| formula | symmetry | case | method | remark | result |
|---|---|---|---|---|---|
| SnNi₂Sc₂ (110) | #127 | outermost layer half a plane of Sc, subsurface Ni | DFT (r2SCAN) | - | E_vac − EF 3.63 eV |
| PtMg₂Sr | #63 | Mg/Sr site exchange, charge: 0 | DFT (r2SCAN) | - | defect formation energy E_form of a closely spaced antisite pair 1.46 eV |
| In₃RhMgBa | #51 | In/Mg site exchange, charge: 0 | DFT (r2SCAN) | - | defect formation energy E_form of a closely spaced antisite pair 0.33 eV |
| In₄Rh₂Y₅ (100) | #55 | outermost layer Y, subsurface In | DFT (r2SCAN) | - | E_surf 1.16 J/m^2 |
| Si2N2O | Cmc21 | F on O's site next to a vacancy of O | hybrid DFT (HSE06) | the host may rearrange around F_O(0) | pairing energy (isolated defects minus complex) for neutral defects -0.25 eV |
| PuOsB4 | Cmmm | (110) surface, ending in 2 B over Pu | DFT (r2SCAN) | - | local magnetic moment of the topmost Pu atoms 4.49 μ_B |
| Cr₆ScGe₆ | #38 | V_Sc×, Sc-rich | DFT (r2SCAN) | - | unrelaxed E_form 3.16 eV; change in net magnetic moment 0.4 μ_B |
| Y3Ru4Al12 | P63/mmc | (10-11) surface, ending in 4 Al over 2 Al and, on the other side, ending in Al over Al and 2 Y | DFT (r2SCAN) | - | average surface energy of the two slab faces 1.87 J/m^2; mean surface stress (fxx + fyy)/2 (tension positive) 1.7 N/m |
| PtRhMg₂ (100) | #225 | outermost layer half a plane of RhPt, subsurface 2 Mg | DFT (r2SCAN) | - | E_surf 2.01 J/m^2 |
| X2-yttrium orthosilicate | - | V_O, at (0.09, 0.5, 0.14), Wyckoff 8f, defect E_form minimized over allowed chemical potentials | r2SCAN with HSE06 band edges | further charges may be stable | formation energy (EF = Eg/2) 0.51 eV |
| LaV₂O₉I | #57 | Oᵢ, equilibrated with the crystal's decomposition phases | r2SCAN with HSE06 band edges | further charges may be stable | E_form at the VBM (q = +4) -3.09 eV; E_form at the VBM (q = +3) -1.99 eV; E_form at the VBM (q = +2) -1.05 eV; E_form at the VBM (q = +1) 0.04 eV; E_form at the VBM (q = 0) 1.09 eV; E_form at the VBM (q = -1) 4.22 eV |
| SnZn₂GeP₄ (001) | #82 | outermost layer half a plane of P, subsurface ZnSn, from the bulk band edges | hybrid DFT (HSE06) | - | IP 5.66 eV |
| Y2CBr2 | R-3m | - | r2SCAN+rVV10 | - | overall nucleus-to-nucleus thickness of the 2D sheet 6.51 Å; strain ε of the layer when freed from the bulk 0.0 %; stacking period per layer in the parent crystal 9.70 Å; min. interlayer contact length 3.86 Å |
| Si₂CN₄ | #41 | Ga_C | r2SCAN with HSE06 band edges | further charges may be stable | zero-phonon energy for electron capture at a centre of charge 0 3.62 eV; lattice relaxation energy for electron capture by the 0 charge state 0.74 eV; ⟨ħω⟩ (e⁻ capture, initial q = 0) 82 meV; lower bound on the electron–phonon coupling strength (Huang–Rhys S) for electron capture at defect charge 0 9.1; classical NMP barrier (e⁻ capture, initial charge state 0) 2.78 eV; luminescence band maximum for radiative capture of an electron by the defect with charge 0 2.88 eV |
| GaSc₃O₆ | #148 | V_O, 18f (0.03, 0.21, 0.4) | r2SCAN with HSE06 band edges | further charges may be stable | emission FWHM at 300 K for hole capture in charge state +1 0.65 eV |
| Sm(IO₃)₃ (samarium iodate) | #14 | V_O, atomic position 4e: 0.23, 0.21, 0.83 | DD-RSH-CAM | further charges may be stable; 4f levels left out | trap level Et − Ev (+/2+) 2.64 eV; trap depth Ec − Et (+/2+) 3.82 eV; trap level Et − Ev (0/+) 2.99 eV; trap depth Ec − Et (0/+) 3.47 eV |
| Mg2BrCl3 | R-3m | Al on Mg's site, site 9e at 0.5 0 0 | DD-RSH-CAM | further charges may be stable | trap level Et − Ev (-/+) 6.00 eV; trap depth Ec − Et (-/+) 2.42 eV |
| TaZnO₃ (102) | #2 | outermost layer O, subsurface O and Zn, from the bulk band edges | hybrid DFT (HSE06) | - | electron affinity 3.45 eV |
| shandite Pb₂Ni₃S₂ (0001) | - | outermost layer Pb, subsurface S and, on the other side, outermost layer S, subsurface Ni₃Pb | DFT (r2SCAN) | - | average surface energy of the two slab faces 0.45 J/m^2; mean surface stress (fxx + fyy)/2 (tension positive) 1.0 N/m |
| Sc2GeSe4 | Fd-3m | Sc vacancy | r2SCAN+rVV10 with HSE06 band edges | - | trap level Et − Ev (-/0) 0.01 eV; trap depth Ec − Et (-/0) 1.23 eV; trap level Et − Ev (3-/-) 0.30 eV; trap depth Ec − Et (3-/-) 0.95 eV |
| ScAgS₂ | #164 | V_Sc, under the most favorable growth conditions for the defect | r2SCAN with HSE06 band edges | - | E_form at the VBM (q = +3) 2.33 eV; E_form at the VBM (q = +1) 2.19 eV; E_form at the VBM (q = 0) 2.95 eV; E_form at the VBM (q = -1) 3.04 eV; E_form at the VBM (q = -2) 3.15 eV; E_form at the VBM (q = -3) 3.28 eV |
| Bi₂Sr₂O₂Se₃ | #12 | Eu_Bi | r2SCAN with HSE06 band edges | - | number of unpaired electrons in the 0 charge state 6; number of unpaired electrons in the -1 charge state 7 |
| alpha-alumina | #167 | (N_O–Y_Al) defect complex | DFT (r2SCAN) | the host may rearrange around N_O–Y_Al(+3) | trap level Et − Ev (+/3+) 0.23 eV |
| zinc-blende ZnSe | #216 | (In_Zn–Hᵢ) defect complex | hybrid DFT (HSE06) | - | metastable trap level Et − Ev (+/2+) 1.57 eV; metastable trap depth Ec − Et (+/2+) 0.84 eV; metastable trap level Et − Ev (0/+) 0.54 eV; metastable trap depth Ec − Et (0/+) 1.87 eV |